DFT results

Ga4Sr3(100) (space group Immm, No. 71), film thickness 4.3 Å
functional: DFT (r2SCAN)
⟨dNN⟩: 2.736 angstrom
extent of the slab's atomic coordinates along the surface normal: 2.338 angstrom
shortest interatomic distance d_min: 2.355 angstrom

SnGeO4 (space group I41md), (100) surface, 9.8 Å film
functional: hybrid DFT (HSE06)
⟨dNN⟩: 1.874 angstrom
extent of the slab's atomic coordinates along the surface normal: 9.106 angstrom
shortest interatomic distance d_min: 1.765 angstrom